First-principles data

| compound | symmetry | case | theory | remark | mean transverse strain [%] |
|---|---|---|---|---|---|
| β-GaSe | - | +1% axial strain in the [11-20] direction | HSE06+D3 | - | -0.345 |
| NiTi | P31m | -1% uniaxial strain along [0001] | DFT (PBEsol) | - | 0.395 |
| intermetallic SrCaAu2Ga2 | P-3m1 | -1% axial strain in the [0001] direction | r2SCAN meta-GGA | - | 0.247 |
| rhombohedral LaNiO3 | - | -1.2% axial strain in the [1-100] direction | r2SCAN meta-GGA | doubtful: the cells may differ in a second way, such as a distortion that only some of them made, so their differences needn't come from the stated change | 0.545 |
| AgGaS2 | P3m1 | -1.5% uniaxial strain along [11-20] | HSE06 hybrid DFT | - | 3.063 |
| lead zirconium oxide PbZrO3 | R-3 | +1% axial strain in the [0001] direction | r2SCAN meta-GGA | - | -0.084 |
| barium tin telluride BaSn2Te3 | P-3m1 | +1.2% axial strain in the [0001] direction | HSE06 hybrid DFT | - | -0.433 |
| Ga2AlN2P | P63mc | -4.5% uniaxial strain along [1-100] | r2SCAN+rVV10 | - | 1.184 |
| SnGe5SeTe5 | Cm | +3% uniaxial strain along [001] | r2SCAN meta-GGA | doubtful: the cells may differ in a second way, such as a distortion that only some of them made, so their differences needn't come from the stated change | -2.567 |
| Pd5Ag2Te | I4mm | +2.4% uniaxial strain along [001] | r2SCAN meta-GGA | - | -1.125 |
| Pd10Au2SeS | I4/mmm | +1% axial strain in the [001] direction | r2SCAN meta-GGA | - | -0.369 |
| palladium bismuth telluride Pd2BiTe | P-6m2 | +1.2% axial strain in the [1-100] direction | r2SCAN meta-GGA | - | -0.477 |
| titanium platinum nickel silicide Ti2PtNiSi2 | R3m | +2.4% axial strain in the [11-20] direction | r2SCAN meta-GGA | - | -0.631 |
| intermetallic Ti3IrCo2 | P-3m1 | +3% axial strain in the [1-100] direction | DFT (PBEsol) | - | -1.115 |
| In4BNP4 | R3m | -3.6% axial strain in the [0001] direction | r2SCAN meta-GGA | - | 1.075 |
| intermetallic ScNiGa | P-62m | +3% axial strain in the [1-100] direction | r2SCAN meta-GGA | - | -1.040 |
| Nb2GaC MAX phase | P63/mmc | +1% axial strain in the [0001] direction | r2SCAN meta-GGA | - | -0.337 |
| beryllium manganese telluride BeMn3Te4 | P-4m2 | +2.25% axial strain in the [110] direction | r2SCAN meta-GGA | - | -0.849 |
| Fe2Co9Pd | P3m1 | +2% uniaxial strain along [0001] | DFT (PBEsol) | - | -0.416 |
| AuVF6 | R-3 | +3% uniaxial strain along [0001] | HSE06 hybrid DFT | - | -1.007 |
| intermetallic YCo2NiGa4 | R-3m | -1.5% axial strain in the [0001] direction | r2SCAN meta-GGA | - | 0.291 |
| In6AlSb7 | R3m | +1.5% uniaxial strain along [1-100] | r2SCAN meta-GGA | - | -0.388 |
| intermetallic Ba2Ag4In3Ga | P-4m2 | +0.5% axial strain in the [110] direction | r2SCAN meta-GGA | - | -0.206 |
| ZrIr6Al | P4/mmm | -2% uniaxial strain along [001] | r2SCAN meta-GGA | - | 0.775 |